Task: estimate the scalar-relativistic ωB97M-V result for an isolated pair of neutral Te and La atoms (lowest electronic state found, relative to the separate atoms) (remark: not checked against measurements).
Answer: potential energy of interaction with the atoms 0.8 Å apart 787.0 eV, potential energy of interaction with the atoms 0.9 Å apart 504.3 eV, potential energy of interaction with the atoms 1 Å apart 329.3 eV, potential energy of interaction with the atoms 1.1 Å apart 222.3 eV, potential energy of interaction with the atoms 1.2 Å apart 153.9 eV and potential energy of interaction with the atoms 1.3 Å apart 108.1 eV

Q: What does r2SCAN on r2SCAN+rVV10 geometries give for the reaction Si-N + H2 → Si-H + H-N of one molecule with one Si-N bond in Si2N2O in the amorphous state (averaged over 3 representative bonds) (remark: the same calculation in r2SCAN+rVV10 missed its lab check on reaction energies; a learned potential made the glass; at some sites the attacked bond doesn't fully break)?
A: The Δ_rE relative to the infinitely separated molecule and glass, negative if exoergic is 1.97 eV.

Task: estimate the HSE06 on r2SCAN geometries result for InGaZnO4 (R3m) with Si on 11.1% of the Ga sites (1.4×10²¹ cm⁻³) (crystal with Ga and Zn in separate layers, periodic array of neutral dopants, at the undoped r2SCAN lattice, no spin-orbit coupling) (remark: this method missed its lab check).
Answer: E_F − E_V 4.223 eV, increase in the optical gap ΔE_g,opt 1.241 eV, electron Drude effective mass 0.447 m_0 and Drude plasma frequency 2.05 eV

Q: What does rev-vdW-DF2 give for CH3 adsorbed on Mo(110) precovered with 5.3 CH3 per nm² (1.12 nm² cell)?
A: The q_Bader(ads) is -0.55 e, the change in work function due to adsorption is 0.06 eV and the highest-frequency harmonic mode of the adsorbate is 2838 1/cm.